Calculated properties

formula & symmetry & case & theory & remark & substitution energy E$_{sub}$ [eV] \\
\hline
InGaZnO$_{4}$ & R3m, rhombohedral & Sn-for-Ga substitution, 1 out of 4 & DFT-PBE & doubtful: it includes the strain energy of another functional's geometry & 1.76 \\
PtCuAl3 & P-3m1 & Pb substituting for Al (next to 6 Al, 1 Cu and 4 Pt), 1 in 18 & DFT-PBE & - & 2.62 \\
AgAlO2 & P63/mmc & Cl substituting for O, 1 in 16 & r2SCAN+D4 & doubtful: it includes the strain energy of another functional's geometry & 4.40 \\
CoPtSi$_{2}$ & Pmc2$_{1}$, orthorhombic & Cu-for-Co substitution, 1 out of 8 & DFT-r2SCAN & doubtful: it includes the strain energy of another functional's geometry & 1.25 \\
Zr2TiN3 & P-3m1 & Hf substituting for Zr, 1 in 8 & r2SCAN+D3(BJ)+SOC & doubtful: it includes the strain energy of another functional's geometry & 0.05 \\
SnGe7 & R3m & Ga substituting for Ge (site 6 of 7), 1 in 28 & DFT (LDA) & doubtful: it includes the strain energy of another functional's geometry & -0.03 \\
ThRh$_{2}$Si$_{2}$ & I4/mmm, tetragonal & Ga-for-Si substitution, 1 out of 10 & SevenNet-l3i5 (machine-learned potential) & - & 0.52 \\
Ag$_{2}$BiO$_{3}$ & Pc, monoclinic & Hg-for-Ag substitution (site 1 of 4), 1 out of 8 & PBE+D3(BJ) & doubtful: it includes the strain energy of another functional's geometry & -0.23 \\
Mg$_{3}$ZnN & R$\bar{3}$m, rhombohedral & Co-for-Zn substitution, 1 out of 7 & PET-OMat-S (machine-learned potential) & - & 1.40 \\
B$_{2}$NP & R3m, rhombohedral & Ga-for-B substitution (next to 1 N), 1 out of 26 & PET-OMat-S (machine-learned potential) & - & 4.28 \\
Ge2Si5 & R3m & Ga substituting for Si (site 3 of 10), 1 in 30 & DFT (LDA) & doubtful: it includes the strain energy of another functional's geometry & 0.50 \\
La$_{2}$AgCuSi$_{2}$ & P$\bar{6}$m2, hexagonal & Pb-for-Ag substitution, 1 out of 4 & DFT-PBEsol & - & 0.15 \\
InGa$_{2}$Al$_{2}$Sb$_{5}$ & R3m, rhombohedral & Sn-for-Sb substitution (next to 1 Al and 3 Ga), 1 out of 20 & DFT (LDA) & doubtful: it includes the strain energy of another functional's geometry & 0.65 \\
WMoS4 & P-6m2 & Sb substituting for W, 1 in 4 & r2SCAN+D3(BJ) & - & 5.69 \\
RuPtAl$_{2}$ & Fm$\bar{3}$m, cubic & Cu-for-Pt substitution, 1 out of 8 & DFT-PBEsol & - & 1.96 \\
MgInAlO$_{4}$ & R3m, rhombohedral & Si-for-Al substitution, 1 out of 4 & PBE+D3(BJ) & doubtful: it includes the strain energy of another functional's geometry & 2.54 \\
MgAl2S4 & Pnma & Ge substituting for Al (4-fold site), 1 in 8 & DFT-PBEsol & - & 2.84 \\
ZrBeSi & P6$_{3}$/mmc, hexagonal & Ge-for-Si substitution, 1 out of 8 & WC & - & 0.24 \\
alpha-CuInSe$_{2}$ & - & Sn-for-In substitution, 1 out of 8 & DFT-PBEsol & - & 0.89 \\
ScMnO$_{3}$ & P6$_{3}$cm, hexagonal & Y-for-Sc substitution (site 1 of 2), 1 out of 6 & DFT-PBEsol & - & -0.18 \\
InGa2N3 & Cm & Cd substituting for In (site 1 of 2), 1 in 4 & DFT-r2SCAN & doubtful: it includes the strain energy of another functional's geometry & 2.28 \\
Hf$_{2}$ZrTiN$_{4}$ & P2/m, monoclinic & Sn-for-Ti substitution, 1 out of 4 & DFT-PBEsol & doubtful: it includes the strain energy of another functional's geometry & 6.64 \\
GaAlSb2 & Pm & Si substituting for Ga (site 2 of 3), 1 in 6 & r2SCAN+rVV10 & doubtful: it includes the strain energy of another functional's geometry & 1.50 \\
NiO & R$\bar{3}$m, rhombohedral & Cd-for-Ni substitution, 1 out of 14 & DFT-PBEsol & - & 0.12 \\
TiMoS4 & R3m & As substituting for S (site 2 of 4), 1 in 16 & rev-vdW-DF2 & - & 2.23 \\
MgZn$_{5}$O$_{6}$ & P3m1, trigonal & Cl-for-O substitution (site 1 of 6), 1 out of 24 & MACE-MPA-0 (machine-learned potential) & - & 3.06 \\
TlVO$_{3}$ & Pbcm, orthorhombic & P-for-O substitution (site 3 of 3), 1 out of 24 & DFT-r2SCAN & doubtful: it includes the strain energy of another functional's geometry & 4.93 \\
Ba$_{2}$ZrTiO$_{6}$ & Pmm2, orthorhombic & vanadium-for-Ti substitution, 1 out of 4 & DFT-PBEsol & - & 2.45 \\
AlTlS$_{2}$ & P6$_{3}$/mmc, hexagonal & Mn-for-Al substitution, 1 out of 8 & PET-OMat-S (machine-learned potential) & - & 1.23 \\
ordered GaP$_{0.2}$As$_{0.8}$ & Cm, monoclinic & Ge-for-As substitution (site 1 of 2), 1 out of 12 & WC & doubtful: it includes the strain energy of another functional's geometry & 1.09 \\
ordered Ga$_{0.5}$Al$_{0.5}$N & P3m1, trigonal & B-for-Ga substitution, 1 out of 9 & PET-OMAD-S (machine-learned potential) & - & 0.02 \\
WSeS & P-6m2 & As substituting for S (site 1 of 2), 1 in 12 & MACE-MPA-0+D3(BJ) (machine-learned potential) & - & 1.88 \\